Calculated properties

orthorhombic BiClF2 (space group Cmcm, no. 63) by r2SCAN+rVV10 => ΔE(VB1–VB2) 0.00 eV
hexagonal Ti4CuInN2 (space group P-6m2, no. 187) by DFT-r2SCAN => reflectance at 450 nm 50 %, reflectance at 550 nm 50 %, reflectance at 633 nm 50 %, reflectance at 650 nm 50 %
CsPbCuF6 (space group Imma) by DFT-r2SCAN => E(VB) − E(VB−1) in the spin channel of the valence-band maximum 0.00 eV
tetragonal Ta2CN (space group P4/mmm, no. 123) by DFT-r2SCAN => bulk modulus K 347 GPa
monoclinic K2USb2S6 (space group C2/m, no. 12) by r2SCAN+rVV10 => conduction-band effective mass 15.00 m0
monoclinic AgPbCl3 (space group Cm, no. 8) by r2SCAN+rVV10 => conduction-band effective mass 0.87 m0
monoclinic LaYbAl3O7 (space group P2_1, no. 4) by DFT-r2SCAN => shortest Al–O bond length 1.74 Å, shortest Yb–O bond length 2.40 Å, shortest La–O bond length 2.47 Å
orthorhombic Cu5Al2Si (space group Pbam, no. 55) by DFT-r2SCAN => σ_abs/V for a small spherical nanoparticle in water at λ = 400–700 nm 14 μm²/μm³, σ_abs/V for a small spherical nanoparticle in water at λ = 700–1350 nm 3.3 μm²/μm³
NiRh4Al5 (space group P4/mmm) by DFT-r2SCAN => Ni-3d N(E_F) per eV per Ni atom 0.66, Rh-4d N(E_F) per eV per Rh atom 0.37, Al-3p N(E_F) per eV per Al atom 0.18
trigonal Ba3NiNb2O9 (space group P-3m1, no. 164) by r2SCAN+U => mean Bader atomic volume of barium 21.2 Å^3, mean Bader atomic volume of nickel 8.9 Å^3, mean Bader atomic volume of niobium 8.9 Å^3, mean Bader atomic volume of oxygen 12.6 Å^3
Cu2InTe3 (space group Imm2) by r2SCAN+rVV10 => E_F-referenced center of mass of the occupied Te 5s partial DOS -11.36 eV, tellurium 5p occupation number per atom 4.5, E_F-referenced center of mass of the occupied Te 5p partial DOS -2.90 eV
Ca3AgAl3Ge2 (space group P-62m) by DFT-r2SCAN => calculated electronic band gap 0.00 eV
Pt2SeS (space group P-4m2) by DFT-r2SCAN => hull distance 23 meV/atom, cohesive energy 4.66 eV/atom, theoretical density 10.34 g cm⁻³, ΔE_f with SOC -0.415 eV/atom
orthorhombic ZrAu6In (space group Pmm2, no. 25) by DFT-r2SCAN => bare plasma frequency ω_pl 4.15 eV, Fermi velocity v_F (rms) 5.53 ×10⁵ m/s, interconnect figure of merit ρλ 17.4 ×10⁻¹⁶ Ω m², minimum plasma energy ħω_p 3.70 eV, highest plasma frequency ω_p in any direction 4.76 eV, ρ × λ (best axis) 13.4 ×10⁻¹⁶ Ω m²
cubic Ta15Ru (space group Pm-3m, no. 221) by DFT-r2SCAN => Ta-5d N(E_F) per eV per Ta atom 0.98, Ru-4d N(E_F) per eV per Ru atom 0.59
orthorhombic FeGeF4 (space group Pmn2_1, no. 31) by r2SCAN+U shifted to the HSE06 gap => direct absorption onset at α = 1 μm⁻¹ 4.47 eV, calculated energy difference ΔE (absorption onset minus band gap) 0.29 eV, direct absorption onset at α = 10 μm⁻¹ 5.48 eV, direct-transition absorption coefficient α(589 nm) 0.00 per μm, theoretical maximum power conversion efficiency of a 0.5 μm thick solar cell from direct absorption 0.0 %
triclinic C15H14Cl2FNO3 (space group P-1, no. 2) by r2SCAN+rVV10 => hole eff. mass (22° from [111]) 7.7 m0, hole eff. mass (15° from [1−10]) 14 m0
monoclinic LaNiSi (space group P2_1/c, no. 14) by DFT-r2SCAN => lanthanum 5d occupation number per atom 2.2, E_F-referenced center of mass of the occupied La 5d partial DOS -2.47 eV, lanthanum 4f occupation number per atom 0.2, E_F-referenced center of mass of the occupied La 4f partial DOS -1.86 eV, nickel 3d occupation number per atom 8.9, E_F-referenced center of mass of the occupied Ni 3d partial DOS -2.51 eV
hexagonal SnV3S6 (space group P6_322, no. 182) by DFT-r2SCAN => largest sphere-integrated spin magnetic moment 0.82 μB, E(best non-AM order) − E(best AM order) -13 meV per magnetic atom
triclinic Ti2ON2 (space group P1, no. 1) by r2SCAN + spin-orbit coupling => SOC-induced valence-band spin splitting 0.00 meV, magnitude of the conduction-band spin splitting 0.00 meV
Mg3In (space group P63/mmc) by DFT-r2SCAN => magnesium electric field gradient (V_zz) -0.25 ×10²¹ V/m², asymmetry parameter η of the Mg EFG tensor 0.66, Mg quadrupolar coupling constant C_Q (absolute value) 1.23 MHz, highest Mg NQR frequency 0.344 MHz, indium electric field gradient (V_zz) 0.56 ×10²¹ V/m², asymmetry parameter η of the In EFG tensor 0.00
tetragonal Ba2PdPt4Sn3 (space group P-4m2, no. 115) by DFT-r2SCAN => average volume per atom 23.5 Å³ per atom
rhombohedral Bi2MnSnO6 (space group R3, no. 146) by r2SCAN+U => tin 5s occupation number per atom 0.7, VBM-referenced center of mass of the occupied Sn 5s partial DOS -7.38 eV, tin 5p occupation number per atom 0.9, VBM-referenced center of mass of the occupied Sn 5p partial DOS -5.02 eV, oxygen 2p occupation number per atom 5.1, VBM-referenced center of mass of the occupied O 2p partial DOS -3.44 eV
tetragonal Cr3O4 (space group I4_1/amd, no. 141) by r2SCAN+U => effective mass of holes in the a–b plane 2.5 m0, hole effective mass along the c axis 4.7 m0